Computed values

crystal	space group	case	functional	remark	result
MgInAlO<sub>4</sub> (11-20)	R3m, #160	film thickness 4.9 Å	DFT (PBE)	doubtful: it includes the strain energy of another functional's geometry	γ<sub>surf</sub> 1.2 J/m2
PtCu<sub>2</sub>Al<sub>2</sub>	C2/m, #12	-	DFT (PBE)	-	softest optical mode frequency at q = 0 (negative if unstable) 94.32 cm^-1